DFT-r2SCAN gives rhombohedral Sc$_2$MgAu$_4$In [R$\bar{3}$m, no. 166] a cell volume per atom of 19 A^3/atom.

r2SCAN+rVV10 predicts that tetragonal La$_2$CoZnTe [P4/mmm, no. 123] has a rigidity modulus of 33.1 GPa, a Young's modulus of elasticity of 84.6 GPa, a Poisson coefficient of 0.28, a D$_{calc}$ of 7.03 g/cm3, a bulk modulus −V(∂P/∂V) of 63.4 GPa and a universal anisotropy index A^U of 0.48.

DFT-r2SCAN predicts that Na16Ba6N [Im-3m] has a rigidity modulus of 4.8 GPa, a Young's modulus of elasticity of 12.4 GPa, a Poisson coefficient of 0.28, a D$_{calc}$ of 2.08 g/cm3, a bulk modulus −V(∂P/∂V) of 9.2 GPa and a universal anisotropy index A^U of 0.38.

r2SCAN+U+rVV10 predicts that monoclinic CoU$_2$F$_{10}$·8H$_2$O [P2$_1$/c, no. 14] has a volume magnetization μ$_{0M}$ of 0.10 T.

DFT-r2SCAN gives monoclinic La$_6$YAg$_2$ [C2/m, no. 12] a C11 of 52.8 GPa, a C12 of 22.6 GPa, a C13 of 23.3 GPa, a C22 of 58.0 GPa, a C23 of 22.3 GPa and a C33 of 55.9 GPa.

DFT-r2SCAN predicts that orthorhombic Sr$_3$Zn$_3$Al$_2$ [Cmcm, no. 63] has a partial DOS of Sr 4d states at E$_F$ per eV and Sr atom of 0.60, a partial DOS of Zn 3d states at E$_F$ per eV and Zn atom of 0.008 and a partial DOS of Al 3p states at E$_F$ per eV and Al atom of 0.58.

DFT-r2SCAN predicts that orthorhombic Mg$_6$InSn$_2$ [Immm, no. 71] has a C44 of 14.6 GPa, a C55 of 16.4 GPa and a C66 of 9.4 GPa.

DFT-r2SCAN predicts that rhombohedral BaAl$_2$O(BO$_3$)$_2$ [R32, no. 155] has a rigidity modulus of 29.5 GPa, a Young's modulus of elasticity of 80.2 GPa, a Poisson coefficient of 0.36, a D$_{calc}$ of 3.02 g/cm3, a bulk modulus −V(∂P/∂V) of 94.2 GPa and a universal anisotropy index A^U of 3.8.

DFT-r2SCAN gives tetragonal Sc$_3$C$_4$ [P4/mnc, no. 128] an average QTAIM charge of Sc of 1.74 e and an average QTAIM charge of C of -1.30 e.

DFT-r2SCAN gives Ca2Au2InAl3 [Cm] a 5d-projected electron count per Au site in the occupied bands of 9.6, a band center ε_5d − E$_F$ of occupied Au states of -5.58 eV, a 5s-projected electron count per In site in the occupied bands of 1.3, a band center ε_5s − E$_F$ of occupied In states of -5.81 eV, a 5p-projected electron count per In site in the occupied bands of 2.6 and a band center ε_5p − E$_F$ of occupied In states of -2.85 eV.

r2SCAN+U gives BaTi10O20 [P-1] a net magnetization of 0.1 Bohr magnetons per atom.

DFT-r2SCAN gives cubic BaSrInSbO$_6$ [F$\bar{4}$3m, no. 216] a C11 of 281 GPa, a C12 of 88.7 GPa and a C44 of 82.4 GPa.